First-principles data

a-SiO2/a-InGaZnO4 stack (model 2), model's 2 O atoms bonded to three In and one Zn in the amorphous InGaZnO4 in a stack
functional: PBEsol on HSE06 geometries
remark: atoms' shifts narrowly missed their lab check; one small model of the interface
mean initial-state O 1s binding-energy shift (relative to the mean line inside the amorphous InGaZnO4): -0.13 eV
lowest initial-state O 1s binding-energy shift (relative to the mean line inside the amorphous InGaZnO4): -0.35 eV
highest initial-state O 1s binding-energy shift (relative to the mean line inside the amorphous InGaZnO4): 0.08 eV

elementary step MoO(CH3)Cl2* + * → MoOCl2* + CH3* on Mo(110)
functional: harmonic transition-state theory on RPBE//rev-vdW-DF2
remark: a bond is so stretched that an adsorbate may be little more than its pieces; the barrier may be far too high, as the path may not begin at the reactant's lowest pose; further bonds break past the saddle
log10 of the forward rate constant in s⁻¹ (200 °C): 6.0
log10 of the forward rate constant in s⁻¹ (300 °C): 7.1
log10 of the forward rate constant in s⁻¹ (400 °C): 7.9

clean (0001) surface of ruthenium, reaction C6H6N* + H2 → aniline + H* at a full inhibitor layer of aniline (bound by aniline → C6H6N* + ½ H2; 1.9 per nm²), 1.57 nm² supercell, gas pressure 10 Pa
functional: transition-state theory on r²SCAN+rVV10
remark: this method missed its lab check on layers' densities and losses
log10 of the rate constant of desorption of the gaseous product in s⁻¹ (250 °C): -8.0
log10 of the reaction probability per collision (250 °C): -15.5

Al in place of one Ta atom 4.6 Å below the Ta(110) surface
functional: rev-vdW-DF2
remark: this method missed its lab check on pure metals
substitution energy (Al taken from solid Al, Ta returned to solid Ta): -0.32 eV

otherwise H-covered Si(001)-2×1, reaction SnH3* → SnH* + H2(g) (elimination from an adsorbed fragment; the group's H leaves with one of its own H atoms) at the two atoms of one dimer (Si-SnH3 and Si-H), 2.36 nm² cell
functional: rev-vdW-DF2//r²SCAN+rVV10
remark: not checked against measurements; the surface rearranged as it relaxed
reaction energy (to the separated products): 0.45 eV
reaction energy (to the adsorbed products, before desorption): 0.39 eV
desorption energy of the gaseous product: 0.07 eV

Hf(N(CH3)2)2(NH2) adsorbed on Hf/N-terminated HfN(100)
functional: r²SCAN+rVV10//rev-vdW-DF2
remark: the same calculation in rev-vdW-DF2 missed its lab check; the program warned about an electronic state
formation energy (against Hf(s), CH4(g), NH3(g) and H2(g)): -0.30 eV

MoSi2 in I4/mmm, interstitial O
functional: RPBE + defect scattering theory
remark: not checked against measurements; only the initial slope, as a whole at.% may add far less
residual resistivity in the dilute limit (averaged over directions): 42.1 μΩ cm per at.%

bond-breaking step that turns adsorbed CH3CH(CH3)CH3 into adsorbed CH3CH(CH2)CH3 plus hydrogen adatom on Al/Ni-terminated NiAl(110)
functional: RPBE//rev-vdW-DF2
remark: not checked against measurements
reaction energy (each species adsorbed separately): 1.06 eV

dissociation of adsorbed CCN into C2* and N* on Si-terminated NiSi2(111)
functional: r²SCAN+rVV10//rev-vdW-DF2
remark: the same calculation in rev-vdW-DF2 missed its lab check; the surface itself rearranges; a much lower path may exist
activation barrier from the adsorbed reactant: 2.31 eV

the gas-phase reaction AlHI2 → AlI2 + H
functional: ωB97M-V//PBE0-D3(BJ)
remark: not checked against measurements
bond dissociation enthalpy at 298 K: 337.9 kJ/mol
Gibbs energy of reaction at 298 K and 1 bar: 303 kJ/mol
Gibbs energy of reaction at 500 K and 1 bar: 280 kJ/mol
Gibbs energy of reaction at 700 K and 1 bar: 256 kJ/mol

reaction BC* → B* + C* on Si-terminated IrSi(011) (axes b < a < c)
functional: harmonic transition-state theory on optB88-vdW//rev-vdW-DF2
remark: the same calculation in rev-vdW-DF2 missed its lab check on barriers; the surface itself rearranges
log10 of the forward rate constant in s⁻¹ (200 °C): -5.4
log10 of the forward rate constant in s⁻¹ (300 °C): -2.2
log10 of the forward rate constant in s⁻¹ (400 °C): 0.1

low-density a-InGaZnO4 (ρ = 5.24 g/cm³), O atom (bonded to 3 In and 1 Ga; 3.43 Å from the defect) at interstitial H (charge -1; as a hydroxyl; nearest metals In at 2.5 Å, In at 2.7 Å, Zn at 2.8 Å, In at 2.8 Å and In at 3.1 Å)
functional: LAK on r²SCAN geometries
remark: such values missed their lab check; a learned potential made the glass; metals trap two of the electrons, and in HSE06 such forms are almost never as stable as charge +1; includes a lasting rearrangement of the glass
quadrupole coupling C_Q of ¹⁷O: -2.73 MHz

isolated neutral Ne–Sc diatomic system, most stable electronic state found
functional: scalar-relativistic r²SCAN
highest occupied orbital energy (0.9 Å apart): -3.67 eV
highest occupied orbital energy (1 Å apart): -3.60 eV
highest occupied orbital energy (1.1 Å apart): -3.36 eV
highest occupied orbital energy (1.2 Å apart): -3.17 eV
highest occupied orbital energy (1.3 Å apart): -3.14 eV
highest occupied orbital energy (1.4 Å apart): -3.18 eV

gas-phase dissociative ionization e⁻ + PtMe3 → PtMe2 + CH3⁺ + 2 e⁻
functional: CCSD(T)//ωB97X-D3(BJ)
remark: not checked against measurements
thermochemical threshold energy at 0 K: 11.00 eV

bare silicon (001) wafer surface, 2×1 reconstructed, reaction As (second layer) + Si (top layer) → As (top layer) + Si (second layer) (direct exchange between the top two layers; the two bonded atoms swap places directly, with no adatom or vacancy to help), A = 2.36 nm² per surface cell
functional: r²SCAN+rVV10
remark: not checked against measurements; a bare dimer is flat rather than buckled in some state
activation barrier: 1.07 eV
reverse barrier: 2.07 eV

amorphous In-Ga-Zn-O (In:Ga:Zn = 1:4:1), O atom (bonded to 2 In and 1 Ga; 2.66 Å from the defect) at an O vacancy (charge +2; the missing O was bonded to 1 In and 2 Ga; nearest metals In at 2.2 Å, Ga at 2.7 Å, Ga at 2.8 Å, In at 3.3 Å and Ga at 3.5 Å)
functional: LAK on r²SCAN geometries
remark: such values missed their lab check; a learned potential made the glass
quadrupole coupling C_Q of ¹⁷O: 3.82 MHz

NH2/NH-terminated amorphous Si3N4 (4.3 NH2/nm², 4.3 NH/nm²), bis(ethylcyclopentadienyl)ruthenium adsorbed on a full inhibitor layer of methanesulfonic acid (bound by MeSO3H + NH2* → CH3SO3* + NH3; 3.4 per nm²), less one molecule per cell,, A = 1.16 nm² per cell
functional: ωB97M-V//r²SCAN+rVV10
remark: not checked against measurements; one patch of a glass that a learned potential made; the slab has a lower form
molecular adsorption energy (negative if bound): -1.03 eV

gas-phase dissociative electron attachment e⁻ + AlMe2(SMe) → AlMe2⁻ + SMe
functional: PBE0-D3(BJ)//ωB97X-D3(BJ)
remark: not checked against measurements
thermochemical threshold energy at 0 K: 3.03 eV

the reaction CH3NHC* → CH2NHC* + H* on Si-terminated CoSi2(111)
functional: harmonic transition-state theory on optB88-vdW//rev-vdW-DF2
remark: the same calculation in rev-vdW-DF2 missed its lab check on barriers
log10 of the forward rate constant in s⁻¹ (200 °C): -4.4
log10 of the forward rate constant in s⁻¹ (300 °C): -1.6
log10 of the forward rate constant in s⁻¹ (400 °C): 0.5
log10 of the backward rate constant in s⁻¹ (300 °C, per site at unit coverages): -0.1

nickel (Ni) in Fm-3m, #225, kink site on a step edge running along [011] on the (100) face, from the unreconstructed (11 -2 1) vicinal surface, kink spacing 7.3 Å, terrace width 9.0 Å
functional: DFT (PBEsol)
lowering of the kink energy by relaxation: 19 meV
number of missing neighbours per kink (within 2.94 Å, beyond the straight step's): 1

iridium thermal ALD on Ir(111), metal precursor Ir(CH2CHCH2)3, co-reactant 1,3-C6H8 (1,3-cyclohexadiene), doses: 10 Pa for 2 s then 100 Pa for 10 s, with 5 s purges, chd: 1,3-cyclohexadiene
functional: a mean-field microkinetic model on RPBE//rev-vdW-DF2 (worse than guessing on published processes)
remark: this model missed its lab check; the precursor already loosens a ligand as it lands; the model has no sink for the precursor's carbon, so any that stays limits growth; no growth of Ir; that may be false, as this functional puts deposition too far uphill
net Ir growth per cycle (100 °C): 0.00 atoms/nm²
net Ir growth per cycle (200 °C): 0.00 atoms/nm²
net Ir growth per cycle (300 °C): 0.00 atoms/nm²
net Ir growth per cycle (400 °C): 0.00 atoms/nm²

amorphous In-Ga-Zn-O (In:Ga:Zn = 5:1:6), O atom (bonded to 1 In and 3 Zn; 3.69 Å from the defect) at an O vacancy (charge +2; the missing O was bonded to 4 In; nearest metals In at 1.8 Å, In at 2.2 Å, In at 2.2 Å, In at 2.8 Å and In at 3.6 Å)
functional: LAK on r²SCAN geometries
remark: such values missed their lab check; a learned potential made the glass; includes a lasting rearrangement of the glass; the sign means little, as η is near 1
quadrupole coupling C_Q of ¹⁷O: 1.87 MHz

initially bare RuAl(110), after adsorbing 16.0 H per nm², reaction H(g) → H(surface), 1.00 nm² cell
functional: r²SCAN+rVV10
remark: this method missed its lab check; r2SCAN+rVV10's magnetism here may be an artefact
mean reaction energy (from zero up to this coverage): -2.98 eV

sinoite (disilicon dinitride oxide), vacancy-N pair (VO–NO), charge +2, spin 1/2, about Cs symmetry, nucleus: Si with 1 O at 1.62 Å and 3 N at 1.72 to 1.73 Å, 3.22 Å from the atom with the most spin, mean of 2 alike
functional: r²SCAN on HSE06 geometries
remark: the isotropic part lacks core polarization
isotropic ²⁹Si hyperfine coupling a: 2.33 MHz
axial ²⁹Si hyperfine coupling b (A∥ = a + 2b): -0.34 MHz

amorphous In-Ga-Zn-O (In:Ga:Zn = 3:1:2), O atom (bonded to 3 In and 1 Zn at 1.96 to 2.18 Å), defect-free quenched configuration #1
functional: r²SCAN with semicore states
remark: such values missed their lab check; a learned potential made the glass
quadrupole coupling C_Q of ¹⁷O: 3.25 MHz

hydroxylated m-ZrO2(-111) surface (4.5 bridging OH/nm²), reaction C4H12NOSi* + H2O → C4H13NOSi + OH* at a full inhibitor layer of bis(dimethylamino)dimethylsilane (bound by SiMe2(NMe2)2 + H* → SiC4H12N* + C2H7N; 2.3 per nm²), A = 1.33 nm² per cell
functional: r²SCAN+rVV10
remark: this method missed its lab check on layers' densities and losses; a higher saddle may lie on the way
activation barrier (from the adsorbed state): 1.52 eV
transition-state energy (relative to the separated reactants): 0.47 eV

a-HfO2/a-SiO2 stack (model 2), O atom (bonded to 2 Si at 1.62 to 1.63 Å with an angle of 122°; 5.5 Å into the amorphous SiO2 from the interface) in a stack
functional: hybrid DFT (HSE06)
remark: one small model of the interface
intrinsic-atomic-orbital (IAO) charge of O (ground state): -0.92 e

wurtzite-type GaN, (0001) thin film under 0% biaxial strain
functional: r²SCAN+rVV10
volume per cation site: 22.61 Å³
c/a ratio: 1.629
mean internal parameter u: 0.3767
mean in-plane stress (positive if tensile): 0.0 GPa

amorphous In-Ga-Zn-O (In:Ga:Zn = 5:1:3), O atom (bonded to 1 In and 2 Zn; to 1 In and 3 Zn without the defect; 2.75 Å from the defect) at interstitial H (charge -1; as H on metal; nearest metals Zn at 1.7 Å, In at 1.8 Å, Zn at 2.6 Å, Zn at 3.1 Å and Ga at 3.2 Å)
functional: DFT (r2SCAN)
remark: not checked against measurements; a learned potential made the glass; usually not the lowest form at this charge; without the cell's charged background, about 0.2 eV higher per unit of positive charge; with the core hole its sign may differ
initial-state O 1s binding-energy shift (relative to its element's mean in the defect-free film): -0.21 eV
initial-state O 1s binding-energy shift (relative to the same atom without the defect): -0.11 eV

wurtzite AlN with In on 16.7% of the cation sites, (0001) film at -2% biaxial strain, one quasi-random Al40In8N48 cell
functional: DFT-LDA
remark: not checked against measurements
lattice constant a: 3.090 Å
lattice constant c: 5.134 Å

H absorbed interstitially just beneath the Al3Sc(111) surface with Al/Sc termination, H coverage of 1.1 atoms/nm², most favorable site at most 2.15 Å beneath the surface
functional: rev-vdW-DF2
remark: this method missed its lab check on pure metals
absorption energy (H taken from gaseous ½ H2, negative if exothermic): 0.15 eV
energy relative to H on the surface: 0.60 eV

amorphous In-Ga-Zn oxide (In:Ga:Zn = 3:1:1), O atom (bonded to 2 In, 1 Ga and 1 Zn; 3.69 Å from the defect) at an O vacancy (charge 0; the missing O was bonded to 2 In, 1 Ga and 1 Zn; nearest metals In at 1.4 Å, Ga at 1.7 Å, Zn at 2.5 Å, In at 2.5 Å and In at 3.7 Å)
functional: HSE06 on r²SCAN geometries
remark: such values missed their lab check; a learned potential made the glass; the sign means little, as η is near 1
quadrupole coupling C_Q of ¹⁷O: -1.74 MHz